Computed values

ordered AlP0.4Sb0.6 (space group R3m, #160)
functional: r²SCAN
remark: doubtful
lattice thermal conductivity along the c axis at 300 K: 18.03 W/(m K)

Sn3S5Te (space group P31m, #157)
functional: PBE0
calculated smallest direct gap: 2.526 eV

CsRb2Au3Bi2 (space group R-3m, #166)
functional: r²SCAN
volume: 35.5 Å³/atom

IrB4 (space group R-3m, #166)
functional: r²SCAN
resistivity times mean free path, ρλ (along c): 13.17 10⁻¹⁶ Ω m²